First-principles data

crystal & symmetry & system & theory & result \\
\hline
Rb-Na-Bi compound RbNa2Bi & #225 & - & r²SCAN & cell volume per atom 32.1 Å3/atom \\
FePO & P21/c & - & r²SCAN & ρ 5.198 g/cc; mean NN distance 1.801 Å; unit-cell parameter a 5.179 Å; length of lattice vector b 5.076 Å; cell length c 5.123 Å; conventional unit cell angle β 102.7 ° \\
MgGa2GeN4 & I-42m & - & LDA & hole effective mass (harmonic mean over directions) 0.542 m₀ \\
Al7P6As & R3m & - & PET-MAD-S 1.6 (machine-learned potential) & min. optical phonon freq. at Γ (imag. as negative) 52.01 cm-1; direction-averaged lattice contribution to the thermal conductivity at room temperature 62.21 W/(m K); κL (⊥ c, 300 K) 73.92 W/(m K); c-axis lattice thermal conductivity at room temperature 38.78 W/(m K); mean phonon thermal conductivity κph at room temperature, excluding phonon-isotope scattering 62.21 W/(m K) \\
Mo-Ir compound MoIr5 & #65 & at a pressure of 12 GPa & GAM & cell volume per atom 14.0 Å3/atom \\
Rb2HgTe & Fm-3m & - & LMBJ & hole effective mass (harmonic mean over directions) 0.921 m₀ \\
In2AlPSb2 & Cm & - & r²SCAN & cell volume per atom 29.8 Å3/atom \\
Li2MgSnSe2Te2 & C2 & - & PBEsol & K0 30 GPa \\
AlCu & P6/mmm & -2.4% uniaxial strain along [1-100] & EAM (force field) & min. optical phonon freq. at Γ (imag. as negative) 105.6 cm-1 \\
potassium aluminum sulfide KAlS2 & #40 & - & SG4 & mean electronic dielectric constant ε∞ 3.191; directionally averaged long-wavelength refractive index 1.786 \\
barium copper gallium germanide BaCuGaGe2 & #119 & - & HSE06 & near-Fermi-level density of states (DOS, window half-width ≈ 0.2 eV) 0.201 states/eV per atom \\
Ta-Ru-Zn-Ni compound TaRuZnNi & #47 & - & HISS & near-Fermi-level density of states (DOS, window half-width ≈ 0.2 eV) 0.387 states/eV per atom; mean magnitude of the group velocity on the Fermi surface 4.210 10⁵ m/s \\
Cs4HCl2Br & #10 & - & r²SCAN & unit-cell parameter a 8.566 Å; length of lattice vector b 4.949 Å; cell length c 8.582 Å; ρ 3.308 g/cc; mean NN distance 3.460 Å; conventional unit cell angle β 109.4 ° \\
Ru2LaSiAs & #107 & -0.5% isotropic strain within the (001) plane & HSE06 & min. optical phonon freq. at Γ (imag. as negative) 122.3 cm-1 \\
LaLiNBr & #160 & - & MGGAC & CBM effective mass 0.82 m₀ \\
SnSc4C2Se & #187 & - & r2SCAN+SOC & calculated band gap 0.00 eV \\